DFT results

Task: estimate the DFT-LDA result for K<sub>2</sub>LiLuCl<sub>6</sub> (R-3m, #166).
Answer: hole mass (harmonic mean over directions) 1.355 m_e

Q: What does r2SCAN meta-GGA give for Ga4PNSb2 (I-4) (remark: doubtful)?
A: The hole mass (harmonic mean over directions) is 0.934 m_e.

Q: What does DFT (PBEsol) give for MgGeZnO<sub>3</sub> (P3m1, #156) (on the lattice of MgCdZnO3) (remark: doubtful)?
A: The hole mass (harmonic mean over directions) is 6.783 m_e.

Task: estimate the GLLB-SC result for Al<sub>3</sub>B<sub>5</sub>N<sub>8</sub> (Cm, #8) (-2% uniaxial strain along [100]).
Answer: hole mass (harmonic mean over directions) 0.768 m_e

Task: estimate the DFT (PBEsol) result for HfSnO<sub>4</sub> (P-3m1, #164).
Answer: hole mass (harmonic mean over directions) 1.616 m_e

Task: estimate the rev-vdW-DF2 result for ordered InSe<sub>0.75</sub>S<sub>0.25</sub> (P3m1, #156).
Answer: hole mass (harmonic mean over directions) 0.118 m_e

Task: estimate the PBE+D3(BJ) result for HfSnSe<sub>4</sub> (P-3m1, #164) (remark: doubtful: the gap is so narrow that the bands may be inverted).
Answer: hole mass (harmonic mean over directions) 0.510 m_e

Task: estimate the DFT (PBEsol) result for titanium orthosilicate (P2, #3) (+1.5% biaxial strain in the (100) plane) (remark: doubtful).
Answer: hole mass (harmonic mean over directions) 2.586 m_e

Task: estimate the r2SCAN meta-GGA result for InGaAl2P4 (Pm).
Answer: hole mass (harmonic mean over directions) 0.400 m_e

Task: estimate the DFT (PBEsol) result for MgZn2S2Se (P3m1).
Answer: hole mass (harmonic mean over directions) 0.338 m_e, shear modulus (Hill average) 24.35 GPa, Young's modulus (Hill average) 65.06 GPa, elastic constant C11 107.3 GPa and elastic constant C12 48.35 GPa

Task: estimate the r2SCAN meta-GGA result for InGaAl2N4 (P3m1).
Answer: hole mass (harmonic mean over directions) 0.691 m_e

Task: estimate the WC result for ScInGa<sub>2</sub>O<sub>6</sub> (P3m1, #156) (remark: doubtful).
Answer: hole mass (harmonic mean over directions) 1.017 m_e